First-principles data

[r2SCAN+rVV10] unsupported (001) nanosheet comprising 5 cationic layers of orthorhombic Pca21-Hf0.5Zr0.5O2, alternately stacked Hf and Zr planes, polar direction parallel to c, bare faces designated by the polarization of the bulk-truncated slab (remark: not checked against measurements; the film left that phase as it relaxed, and what it became depends on the search): mean bond distance from O to its 2 nearest-neighbor cations at the surface the polarization points away from = 2.02 Å, mean net atomic charge from Bader analysis for oxygen bonded to 2 cations on the face at the negative end of the polarisation = -1.27 e, mean bond distance from O to its 3 nearest-neighbor cations at the surface the polarization points away from = 2.09 Å, mean net atomic charge from Bader analysis for oxygen bonded to 3 cations on the face at the negative end of the polarisation = -1.32 e
[r2SCAN+rVV10] a free-standing (001) film of 6 cation layers cut from tetragonal (P42/nmc) HfO2, indexed on a 3.6 × 3.6 × 5.2 Å cell, at +3% biaxial strain, bare, held to its symmetry (remark: not checked against measurements; keeps its phase only while its symmetry is held): mean bond length of surface oxygen with 2 cation neighbours = 2.04 Å, average Bader charge of surface O_2c = -1.27 e, mean bond length of surface oxygen with 4 cation neighbours = 2.27 Å, average Bader charge of surface O_4c = -1.34 e